| Formula | System | Theory | Remark | ¹⁷O quadrupole coupling constant (C_Q) [MHz] |
|---|---|---|---|---|
| amorphous phase of In-Ga-Zn-O with 2:1:3 cation stoichiometry | O atom (bonded to 2 In and 1 Zn; 3.78 Å from the defect) at interstitial H (charge -1; as a hydroxyl; nearest metals Zn at 2.5 Å, Zn at 2.5 Å, In at 2.7 Å, Ga at 2.7 Å and Zn at 3.2 Å) | HSE06 on r2SCAN geometries | such values missed their lab check; a learned potential made the glass; it may ionize in a larger cell; metals trap two of the electrons, and in HSE06 such forms are almost never as stable as charge +1 | 5.19 |